Computed values

Formula  Space group  Functional  Remark  Heat of formation [eV atom⁻¹]
Ra4SbP3H4  R3m, rhombohedral  r²SCAN+rVV10  doubtful: it includes the strain energy of another functional's geometry  -0.8
InAlO2  P63/mmc, hexagonal  GGA-PBEsol  -  -2.3
Sc6CoPtCu4  C2/m, monoclinic  GGA-PBEsol  -  -0.5
VWCN  R-3m, rhombohedral  HSE  doubtful: it includes the strain energy of another functional's geometry  -0.3
TaWRu4Pt2  C2/m, monoclinic  rVV10  -  -0.3
CsInC2S6  R-3, rhombohedral  GGA-PBEsol  -  -0.2
Cu2VS4  P-42m, tetragonal  rev-vdW-DF2  -  -0.6
NbVS5  P21/m, monoclinic  r²SCAN  doubtful: it includes the strain energy of another functional's geometry  -0.8
Co2Pt2NiAl  P4mm  optB86b-vdW  doubtful: it includes the strain energy of another functional's geometry  -0.2
Ti4ZrS5Se5  P3m1  r²SCAN  doubtful: it includes the strain energy of another functional's geometry  -1.5
Ni2AuAl  P4/mmm, tetragonal  SCAN  -  -0.5
ScZrZn2  Fm-3m, cubic  DFT-LDA  -  -0.3
Cs2ZnSiTe4  I-42m, tetragonal  r²SCAN+SOC  -  -0.8
Zr3S4Se2  P31m, trigonal  rVV10  -  -1.6
TlAlS2  I4/mcm  HSE  -  -0.9
SrAgIn2Ge  I4mm  MS-B86bl  -  -0.4